Computed values

| crystal | system | functional | remark | result |
|---|---|---|---|---|
| a free-standing (001) film of 6 cation layers cut from monoclinic (P21/c) ZrO2 | with 2 × (O added as a peroxide) on each face per 27 Å² cell | r2SCAN+rVV10 | not checked against measurements | d_1,2 (cation layers numbered from the surface, mean of both surfaces) 2.640 angstrom; d_2,3 (cation layers numbered from the surface, mean of both surfaces) 2.646 angstrom; d_3,4 (cation layers numbered from the surface, mean of both surfaces) 2.643 angstrom |
| free-standing (010) slab of polar orthorhombic (Pca21) Hf<sub>0.5</sub>Zr<sub>0.5</sub>O<sub>2</sub> with 6 cation layers | spontaneous polarization along c, Hf/Zr/Hf/Zr plane sequence, bare slab | r2SCAN+rVV10 | not checked against measurements | d_1,2 (cation layers numbered from the surface, mean of both surfaces) 2.264 angstrom; d_2,3 (cation layers numbered from the surface, mean of both surfaces) 2.703 angstrom; d_3,4 (cation layers numbered from the surface, mean of both surfaces) 2.327 angstrom |
| freestanding (011)-oriented nonpolar Pbcn HfO<sub>2</sub> thin film with a thickness of 3 cation layers | indexed with a = 4.9 Å, b = 5.7 Å, c = 5.2 Å, no adsorbates | r2SCAN+rVV10 | not checked against measurements; the film left that phase as it relaxed, and what it became depends on the search | d_1,2 (cation layers numbered from the surface, mean of both surfaces) 1.569 angstrom |